Q: What does r²SCAN+rVV10 give for Rh(111) with Ni in a quarter of its top layer (remark: the added element's arrangement is assumed)?
A: The work function is 5.05 eV.

Task: estimate the r²SCAN on HSE06 geometries result for O-site N (N_O) in tetragonal rutile SnO2 (charge +2, spin 1/2, about C1 symmetry, nucleus: O with 1 N at 1.40 Å and 3 Sn at 2.20 to 2.44 Å, 1.4 Å from the atom with the most spin) (remark: this charge is never the stable one).
Answer: quadrupole coupling eQVzz/h of ¹⁷O -13.0 MHz and net spin on the atom (in its Voronoi cell) 0.103 electrons

As measured, ZrAl3 (phase not stated) has a work function of 3.31 eV (1400 K, approximate).
Task: estimate the optB88-vdW//rev-vdW-DF2 result for the (103) facet of ZrAl3 (space group #139) (outer planes as cut: Zr/Al/Zr/Al at depths of 0.0/0.5/0.9/1.3 Å, axes: 4.0 × 4.0 × 17.3 Å) (remark: not checked against measurements).
Answer: work function 3.63 eV

Q: What does DFT (r2SCAN) give for Os on Al's site in α-Al2O3 (space group R-3c) (net spin 1 μB at charge 0 and 0 μB at charge -1) (remark: from an extrapolated curve; such barriers missed their lab check, and real ones can be far lower)?
A: The classical capture barrier from the configuration-coordinate curves (hole capture at charge -1) is 2.08 eV.